Calculations on monoclinic Tl2SbCl5 (C2, no. 5) with HSE06 yield a calculated direct gap Eg^dir of 3.07 eV, a calculated Eg (with SOC) of 2.95 eV and a calculated direct band gap with SOC of 3.01 eV.
Calculations on Pb2Nb2O3(SeO3)4 (C2/c) with HSE06 yield a calculated direct gap Eg^dir of 3.88 eV, a calculated Eg (with SOC) of 3.82 eV and a calculated direct band gap with SOC of 3.85 eV. Measurements on Pb2Nb2O3(SeO3)4 (monoclinic) find a band gap of 3.15 eV.
With HSE06, we obtain for orthorhombic In2VF4 (Pbam, no. 55) a calculated direct gap Eg^dir of 0.27 eV.
With HSE06, we obtain for monoclinic MgMnP2O7 (P21/c, no. 14) a calculated direct gap Eg^dir of 5.68 eV.
With HSE06, we obtain for orthorhombic Rb2PtClF3 (Amm2, no. 38) a calculated direct gap Eg^dir of 3.99 eV, a calculated Eg (with SOC) of 3.68 eV and a calculated direct band gap with SOC of 3.83 eV.
Calculations on monoclinic CrAm2TaO6 (C2/m, no. 12) with HSE06 yield a calculated direct gap Eg^dir of 0.51 eV.
With HSE06, we obtain for orthorhombic MgNi2O4 (Pmmn, no. 59) a calculated direct gap Eg^dir of 1.50 eV.
Calculations on Cd2UO5 (C2/c) with HSE06 yield a calculated direct gap Eg^dir of 3.91 eV, a calculated Eg (with SOC) of 3.62 eV and a calculated direct band gap with SOC of 3.62 eV.
With HSE06, we obtain for CsRbFe2Br8 (P-1) a calculated direct gap Eg^dir of 3.08 eV.
With HSE06, we obtain for Li3Sc3HfSe8 (R-3m) a calculated direct gap Eg^dir of 1.77 eV, a calculated Eg (with SOC) of 1.58 eV and a calculated direct band gap with SOC of 1.58 eV.
Calculations on trigonal CuCoIrO6 (P31c, no. 159) with HSE06 yield a calculated direct gap Eg^dir of 1.31 eV.
With HSE06, we obtain for orthorhombic Te6O11Cl2 (Cmcm, no. 63) a calculated direct gap Eg^dir of 4.20 eV, a calculated Eg (with SOC) of 4.03 eV and a calculated direct band gap with SOC of 4.11 eV.